Relaxed structures from a DFT study of Be on Ga's site at the perfect screw dislocation in GaAs (F-43m)

They can include metastable forms and reference structures, such as a clean host or a free molecule. Learned potentials proposed many of the starting structures, and made any amorphous part.

The defect in the dipole's cell (As288BeGa287, charge -1), relaxed in r2SCAN:
576
Lattice="21.2493 -19.6576 2.0034 20.655 19.6576 -2.0062 0 0 16.0337" pbc="T T T"
Ga 30.11 10.228 -0.974
As 27.778 9.463 -0.757
Ga 13.839 6.895 -0.676
As 13.843 9.348 -0.746
As 25.47 6.179 -0.563
Ga 16.155 10.188 -0.597
Ga 23.126 10.261 -0.567
As 16.15 12.643 -0.564
Ga 25.43 13.558 -0.593
As 18.512 6.126 -0.503
Ga 20.824 6.965 -0.486
As 20.812 9.421 -0.528
As 23.114 12.718 -0.506
Ga 18.461 13.479 -0.472
Ga 18.543 3.673 -0.359
As 18.437 15.931 -0.326
Ga 20.734 16.785 -0.296
Ga 40.713 0.4 0.019
As 20.652 19.234 -0.035
Ga 5.785 0.483 0.112
Ga 30.011 0.554 0.273
As 25.702 -3.655 0.386
Ga 14.122 -2.954 0.381
As 5.685 2.924 0.384
Ga 35.973 3.596 0.425
Ga 28.02 -2.809 0.468
As 33.669 2.722 0.587
Ga 8.001 3.698 0.619
As 11.853 -3.882 0.693
As 8.008 6.164 0.733
As 30.404 -6.942 0.836
Ga 11.811 -6.299 0.772
Ga 31.296 6.941 0.896
As 10.335 9.405 0.982
As 31.293 9.404 0.979
As 9.46 -6.972 1.118
Ga 10.328 6.944 1.062
Ga 32.712 -6.133 1.196
As 28.946 6.249 1.214
Ga 12.666 10.182 1.209
As 32.697 -3.651 1.285
As 12.727 2.787 1.331
Ga 28.966 3.825 1.285
Ga 26.619 10.277 1.291
As 15.018 6.095 1.375
Ga 24.308 6.996 1.449
As 17.323 9.384 1.426
As 24.298 9.453 1.421
As 26.617 12.74 1.363
Ga 14.98 13.458 1.429
Ga 7.039 -2.767 1.528
Ga 15.031 3.637 1.521
As 21.994 6.155 1.526
Ga 17.333 6.928 1.477
Ga 19.637 10.22 1.477
As 19.624 12.674 1.527
Ga 21.933 13.516 1.523
As 4.738 -3.639 1.585
Ga 35.032 -2.915 1.58
As 26.671 2.906 1.578
As 10.711 -0.566 1.659
As 19.713 2.852 1.682
Ga 22.018 3.699 1.668
As 21.896 15.968 1.681
As 34.883 -0.474 1.885
Ga 12.945 0.371 1.917
Ga 26.616 0.438 1.9
As 17.505 -0.452 2.024
As 24.346 -0.396 1.984
Ga 2.275 0.438 2.003
Ga 19.8 0.404 1.97
Ga 37.209 0.37 2.003
As 6.954 -0.332 2.096
As 20.001 -16.808 2.291
Ga 22.302 -15.955 2.307
As 22.198 -3.691 2.287
Ga 17.571 -2.903 2.274
Ga 24.501 -2.836 2.324
As 22.28 -13.5 2.444
As 19.921 -6.989 2.442
Ga 22.231 -6.144 2.445
As 15.27 -3.752 2.403
As 37.165 2.812 2.386
Ga 4.529 3.731 2.406
Ga 17.618 -12.749 2.491
Ga 24.591 -12.662 2.517
As 17.617 -10.288 2.543
As 24.591 -10.203 2.546
Ga 19.929 -9.446 2.492
Ga 15.279 -6.206 2.539
As 15.306 -13.591 2.589
As 26.911 -6.903 2.604
As 29.27 -3.624 2.609
Ga 10.611 -2.914 2.612
Ga 26.905 -9.358 2.678
As 9.174 3.015 2.721
Ga 32.487 3.625 2.723
Ga 12.966 -9.481 2.758
As 12.969 -7.029 2.773
Ga 29.243 -6.092 2.783
As 32.478 6.094 2.833
Ga 30.043 0.6 2.883
Ga 30.115 10.242 3.036
Ga 9.073 0.609 3.067
As 11.522 6.112 3.136
As 33.918 -7.026 3.197
Ga 8.29 -6.102 3.187
As 30.136 3.004 3.247
Ga 11.523 3.644 3.229
Ga 13.841 6.923 3.336
Ga 27.788 7.005 3.273
As 13.831 9.384 3.267
As 27.786 9.462 3.269
As 8.314 -3.63 3.361
Ga 31.572 -2.906 3.358
As 25.471 6.186 3.448
Ga 16.151 10.198 3.414
Ga 23.123 10.252 3.441
Ga 25.427 13.548 3.408
As 18.505 6.115 3.504
Ga 20.819 6.957 3.52
As 20.809 9.413 3.479
As 16.14 12.654 3.452
As 23.113 12.708 3.499
Ga 18.453 13.488 3.539
As 36.217 -3.748 3.569
Ga 3.54 -2.833 3.649
As 16.219 2.812 3.586
Ga 25.497 3.73 3.566
Ga 38.518 -2.904 3.697
As 23.19 2.888 3.69
Ga 18.531 3.659 3.65
As 18.42 15.941 3.69
Ga 20.721 16.792 3.72
As 38.449 -0.453 3.948
As 27.921 -0.331 3.879
As 3.379 -0.394 3.991
As 20.964 -0.422 3.999
Ga 16.266 0.373 3.967
Ga 23.244 0.439 3.971
Ga 40.74 0.4 4.001
As 20.625 19.24 3.999
As 13.937 -0.481 4.069
Ga 5.647 0.44 4.077
Ga 33.901 0.363 4.053
As 23.476 -16.771 4.287
Ga 18.819 -16.003 4.328
As 18.738 -3.726 4.293
Ga 21.039 -2.872 4.263
As 31.666 -0.567 4.317
Ga 18.761 -6.18 4.44
As 25.694 -3.637 4.39
Ga 14.078 -2.926 4.389
Ga 27.999 -2.766 4.447
As 5.706 2.908 4.395
As 18.797 -13.545 4.474
As 25.759 -13.473 4.528
Ga 21.108 -12.7 4.458
As 21.103 -10.241 4.498
Ga 23.417 -9.399 4.534
As 16.452 -7.022 4.528
As 23.41 -6.941 4.474
Ga 35.983 3.626 4.457
Ga 14.145 -12.769 4.64
Ga 16.455 -9.478 4.564
Ga 25.726 -6.096 4.563
As 33.679 2.781 4.637
Ga 28.072 -12.652 4.698
As 14.145 -10.314 4.712
As 28.075 -10.2 4.705
As 11.744 -3.662 4.678
Ga 7.994 3.835 4.68
Ga 11.759 -6.149 4.773
As 7.986 6.257 4.757
Ga 30.401 -9.418 4.935
As 30.412 -6.964 4.851
Ga 31.288 6.93 4.904
As 10.338 9.417 4.994
As 31.29 9.395 4.983
As 9.452 -6.949 5.135
Ga 10.332 6.96 5.069
Ga 32.765 -6.29 5.199
As 28.966 6.156 5.236
As 32.806 -3.878 5.28
Ga 12.665 10.191 5.254
Ga 26.607 10.286 5.298
As 12.72 2.737 5.369
Ga 28.969 3.687 5.351
As 15.013 6.076 5.379
As 17.323 9.378 5.43
As 24.294 9.448 5.43
As 26.601 12.739 5.375
Ga 7.059 -2.81 5.501
Ga 15.029 3.611 5.537
As 21.989 6.156 5.534
Ga 17.329 6.92 5.484
Ga 24.302 6.99 5.46
Ga 19.638 10.218 5.482
As 19.629 12.675 5.53
Ga 14.978 13.461 5.458
Ga 21.941 13.52 5.527
As 4.745 -3.655 5.584
Ga 35.077 -2.95 5.596
As 26.648 2.921 5.589
Ga 9.038 0.556 5.673
As 19.713 2.852 5.687
Ga 22.018 3.702 5.671
As 21.909 15.975 5.681
As 35.131 -0.504 5.945
Ga 19.784 0.402 5.948
Ga 26.755 0.48 5.866
As 17.501 -0.459 5.972
As 6.83 -0.389 6.025
As 24.446 -0.379 5.989
Ga 37.374 0.369 6.024
Ga 12.851 0.331 6.132
Ga 2.265 0.437 6.052
As 20.003 -16.81 6.296
Ga 22.303 -15.962 6.311
As 22.212 -3.681 6.303
Ga 17.561 -2.908 6.269
Ga 24.517 -2.822 6.342
As 15.262 -3.76 6.384
As 37.192 2.807 6.392
Ga 4.524 3.729 6.389
As 22.283 -13.505 6.451
Ga 17.626 -12.737 6.505
Ga 24.593 -12.663 6.526
Ga 19.934 -9.438 6.504
As 19.927 -6.981 6.455
Ga 15.276 -6.215 6.534
Ga 22.239 -6.137 6.457
As 15.314 -13.571 6.612
As 17.622 -10.278 6.557
As 24.587 -10.208 6.554
As 26.9 -6.926 6.606
As 29.226 -3.649 6.589
Ga 12.961 -9.486 6.733
Ga 26.905 -9.383 6.68
As 12.959 -7.029 6.72
As 9.169 2.87 6.653
Ga 29.221 -6.104 6.781
Ga 10.609 -3.015 6.825
Ga 32.442 3.63 6.788
As 31.663 -0.588 6.919
As 32.462 6.098 6.85
Ga 30.11 10.226 7.046
As 10.695 -0.589 7.082
As 11.507 6.105 7.139
Ga 8.269 -6.11 7.209
Ga 31.568 -3.01 7.17
Ga 11.478 3.643 7.204
Ga 27.779 7.014 7.25
As 33.912 -7.017 7.271
As 30.13 2.86 7.336
Ga 13.839 6.893 7.341
As 13.843 9.346 7.272
As 27.778 9.462 7.261
As 8.272 -3.652 7.401
Ga 16.156 10.185 7.422
Ga 23.126 10.26 7.449
Ga 25.43 13.558 7.424
As 18.512 6.126 7.514
As 25.47 6.179 7.454
Ga 20.824 6.965 7.531
As 20.812 9.421 7.489
As 16.152 12.638 7.459
As 23.114 12.718 7.51
Ga 18.461 13.48 7.545
As 36.204 -3.746 7.621
Ga 3.557 -2.826 7.649
As 16.243 2.818 7.601
Ga 25.49 3.722 7.603
Ga 38.503 -2.902 7.723
As 23.181 2.887 7.696
Ga 18.543 3.673 7.658
As 18.435 15.931 7.693
Ga 20.733 16.784 7.722
Ga 33.827 0.297 7.917
Ga 23.239 0.436 7.946
As 38.426 -0.46 8.037
As 3.481 -0.382 8.004
As 20.94 -0.418 7.993
As 27.8 -0.387 7.969
Ga 16.429 0.382 7.971
Ga 40.709 0.397 8.049
As 20.655 19.233 7.987
As 14.187 -0.503 8.056
Ga 5.784 0.483 8.129
As 23.468 -16.768 8.301
Ga 18.831 -15.994 8.339
As 18.723 -3.719 8.298
Ga 21.026 -2.867 8.267
Ga 30.014 0.547 8.346
Ga 18.751 -6.176 8.448
As 25.704 -3.654 8.403
Ga 14.122 -2.954 8.398
As 5.685 2.923 8.402
As 18.805 -13.54 8.483
As 25.761 -13.472 8.54
Ga 21.113 -12.698 8.464
As 21.106 -10.242 8.506
Ga 23.418 -9.401 8.544
As 16.439 -7.015 8.538
As 23.411 -6.946 8.484
Ga 28.022 -2.807 8.495
Ga 35.975 3.597 8.458
Ga 16.445 -9.474 8.575
Ga 25.727 -6.107 8.572
As 33.673 2.724 8.625
Ga 8 3.698 8.636
Ga 14.131 -12.754 8.657
Ga 28.068 -12.629 8.743
As 14.124 -10.288 8.722
As 28.076 -10.179 8.73
As 11.853 -3.882 8.709
As 8.007 6.164 8.75
Ga 11.811 -6.299 8.79
Ga 30.408 -9.403 8.947
As 30.405 -6.94 8.855
Ga 31.295 6.94 8.928
As 10.335 9.405 8.999
As 31.294 9.403 9.001
As 9.461 -6.973 9.136
Ga 10.328 6.945 9.079
Ga 32.713 -6.131 9.218
As 28.945 6.248 9.233
Ga 12.666 10.182 9.227
As 32.702 -3.654 9.314
As 12.727 2.786 9.347
Ga 28.962 3.824 9.311
Ga 26.619 10.277 9.309
As 15.018 6.094 9.392
As 17.324 9.382 9.444
As 24.298 9.453 9.438
As 26.617 12.74 9.38
Ga 14.979 13.466 9.447
Ga 7.039 -2.768 9.544
Ga 15.031 3.636 9.538
As 21.994 6.155 9.543
Ga 17.333 6.926 9.494
Ga 24.307 6.996 9.466
Ga 19.638 10.22 9.493
As 19.624 12.674 9.544
Ga 21.934 13.515 9.54
As 4.738 -3.64 9.601
Ga 35.025 -2.867 9.615
As 26.669 2.904 9.598
As 10.711 -0.567 9.676
As 19.713 2.852 9.699
Ga 22.018 3.699 9.684
As 21.897 15.968 9.697
Ga 12.945 0.371 9.934
Ga 26.63 0.435 9.925
As 17.505 -0.452 10.041
As 24.355 -0.395 10.004
Ga 2.276 0.438 10.021
Ga 19.8 0.404 9.987
Ga 37.143 0.352 10.04
As 34.803 -0.459 10.051
As 6.955 -0.332 10.112
As 19.998 -16.809 10.314
Ga 22.3 -15.956 10.326
As 22.199 -3.69 10.304
Ga 17.571 -2.903 10.291
Ga 24.502 -2.836 10.342
As 15.27 -3.752 10.42
As 37.152 2.801 10.418
Ga 4.528 3.731 10.424
As 22.279 -13.5 10.463
Ga 17.619 -12.749 10.511
Ga 24.59 -12.661 10.534
Ga 19.93 -9.446 10.509
As 19.921 -6.989 10.459
Ga 22.232 -6.144 10.462
As 15.307 -13.591 10.611
As 17.617 -10.288 10.561
As 24.592 -10.202 10.564
As 26.915 -6.898 10.621
Ga 15.279 -6.207 10.556
As 29.285 -3.609 10.627
Ga 10.611 -2.914 10.629
Ga 26.906 -9.354 10.695
As 9.174 3.015 10.738
Ga 12.966 -9.481 10.778
As 12.969 -7.029 10.79
Ga 29.247 -6.078 10.799
Ga 32.504 3.604 10.797
As 32.481 6.08 10.858
Ga 30.089 0.587 10.953
Ga 9.074 0.609 11.083
Ga 30.115 10.243 11.056
As 33.92 -7.027 11.215
Ga 8.29 -6.102 11.204
Ga 11.523 3.645 11.246
As 11.522 6.112 11.152
As 30.135 3.003 11.267
Ga 27.787 7.005 11.293
As 13.832 9.384 11.284
As 27.785 9.463 11.286
As 8.314 -3.63 11.378
Ga 31.589 -2.847 11.378
Ga 13.841 6.923 11.353
Ga 16.152 10.198 11.43
Ga 25.427 13.548 11.424
As 18.505 6.114 11.521
As 25.471 6.186 11.465
Ga 20.819 6.958 11.537
As 20.809 9.413 11.496
Ga 23.123 10.253 11.458
As 16.142 12.652 11.465
As 23.113 12.708 11.516
As 36.213 -3.745 11.588
As 16.219 2.812 11.602
Ga 25.496 3.73 11.584
Ga 18.453 13.489 11.555
Ga 38.511 -2.9 11.714
Ga 3.541 -2.833 11.665
As 23.189 2.888 11.707
Ga 18.531 3.658 11.667
As 18.422 15.941 11.704
Ga 20.721 16.792 11.735
As 27.942 -0.331 11.904
As 38.441 -0.452 11.964
As 3.382 -0.394 12.008
As 20.964 -0.422 12.015
Ga 16.266 0.373 11.984
Ga 23.244 0.439 11.987
Ga 40.729 0.398 12.017
As 20.629 19.24 12.009
As 13.937 -0.481 12.086
Ga 5.649 0.44 12.093
Be 33.89 0.363 12.105
As 23.476 -16.771 12.305
Ga 18.803 -16.01 12.35
As 18.738 -3.726 12.31
Ga 21.039 -2.872 12.28
As 31.826 -0.507 12.292
As 25.697 -3.637 12.407
Ga 14.078 -2.926 12.405
As 5.707 2.909 12.411
As 18.793 -13.55 12.493
As 25.759 -13.472 12.545
Ga 21.104 -12.702 12.476
As 21.101 -10.243 12.515
As 16.452 -7.024 12.546
As 23.411 -6.941 12.491
Ga 18.76 -6.181 12.457
Ga 28.003 -2.766 12.463
Ga 35.927 3.598 12.483
Ga 16.454 -9.48 12.583
Ga 23.416 -9.4 12.551
Ga 25.727 -6.095 12.579
Ga 14.143 -12.772 12.664
Ga 28.072 -12.65 12.715
As 14.144 -10.316 12.731
As 28.076 -10.198 12.721
As 11.744 -3.662 12.695
As 33.675 2.637 12.654
Ga 7.994 3.836 12.696
Ga 11.759 -6.149 12.79
As 7.986 6.258 12.773
As 30.414 -6.96 12.865
Ga 31.292 6.928 12.923
Ga 30.402 -9.413 12.95
As 10.339 9.419 13.009
As 31.289 9.393 13.001
Ga 10.332 6.961 13.085
As 9.452 -6.948 13.152
Ga 32.765 -6.277 13.212
As 32.816 -3.867 13.284
As 28.967 6.156 13.253
Ga 12.665 10.194 13.269
Ga 26.607 10.287 13.315
As 12.72 2.737 13.386
Ga 28.968 3.685 13.366
As 15.013 6.076 13.396
As 17.323 9.379 13.447
As 24.294 9.448 13.447
As 26.601 12.74 13.392
Ga 7.059 -2.81 13.518
Ga 17.329 6.92 13.501
Ga 24.301 6.991 13.477
Ga 19.639 10.219 13.499
As 19.629 12.675 13.547
Ga 14.977 13.469 13.464
Ga 21.941 13.52 13.544
As 4.745 -3.655 13.601
Ga 35.072 -2.887 13.599
As 26.647 2.921 13.606
Ga 15.029 3.612 13.554
As 21.988 6.157 13.551
Ga 9.038 0.557 13.69
As 19.712 2.852 13.704
Ga 22.017 3.703 13.687
As 21.91 15.975 13.697
As 35.072 -0.435 13.813
Ga 26.755 0.48 13.878
As 17.499 -0.46 13.988
As 6.83 -0.389 14.042
As 24.445 -0.379 14.004
Ga 19.783 0.402 13.964
Ga 37.325 0.359 14.028
Ga 12.851 0.331 14.149
Ga 2.268 0.438 14.066
As 19.999 -16.811 14.313
Ga 22.299 -15.963 14.327
As 22.211 -3.682 14.32
Ga 17.561 -2.908 14.285
As 15.262 -3.761 14.4
Ga 24.516 -2.823 14.356
As 37.186 2.803 14.403
Ga 4.525 3.729 14.405
As 22.282 -13.506 14.468
Ga 17.615 -12.747 14.522
Ga 24.592 -12.663 14.543
Ga 19.93 -9.442 14.521
As 19.926 -6.984 14.472
Ga 22.238 -6.138 14.473
As 15.306 -13.59 14.631
As 17.618 -10.285 14.574
As 24.587 -10.208 14.571
As 26.901 -6.926 14.623
Ga 15.276 -6.216 14.551
As 29.229 -3.649 14.602
Ga 26.905 -9.383 14.697
As 12.959 -7.029 14.737
As 9.169 2.871 14.67
Ga 32.477 3.604 14.734
Ga 12.961 -9.486 14.75
Ga 29.222 -6.104 14.795
Ga 10.609 -3.014 14.842
As 31.658 -0.58 14.875
As 32.463 6.081 14.862
As 10.696 -0.589 15.099
Ga 8.269 -6.109 15.225
Ga 31.571 -2.996 15.162
Ga 11.478 3.643 15.221
As 11.507 6.106 15.155
As 33.912 -7.012 15.282
As 30.146 2.874 15.346
Ga 27.78 7.014 15.264
As 8.271 -3.651 15.418
As 36.206 -3.737 15.609
As 16.243 2.819 15.619
Ga 25.489 3.723 15.618
Ga 38.506 -2.904 15.737
Ga 3.558 -2.825 15.666
As 23.18 2.888 15.713
Ga 33.824 0.313 15.817
As 38.431 -0.459 16.024
As 3.482 -0.382 16.02
As 20.937 -0.418 16.008
As 27.793 -0.389 15.982
Ga 16.429 0.382 15.988
Ga 23.235 0.437 15.959
As 14.187 -0.503 16.073
As 23.469 -16.768 16.316
As 18.723 -3.72 16.315
Ga 21.025 -2.868 16.283
Ga 18.822 -15.996 16.354
As 18.803 -13.541 16.498
Ga 21.11 -12.699 16.48
As 21.105 -10.243 16.523
As 23.41 -6.947 16.501
Ga 18.75 -6.177 16.464
As 25.761 -13.472 16.556
Ga 16.443 -9.476 16.591
Ga 23.417 -9.402 16.56
As 16.439 -7.016 16.555
Ga 25.726 -6.109 16.587
Ga 14.125 -12.757 16.667
As 14.123 -10.29 16.738
As 28.075 -10.18 16.747
Ga 28.068 -12.629 16.759
Ga 30.409 -9.404 16.963
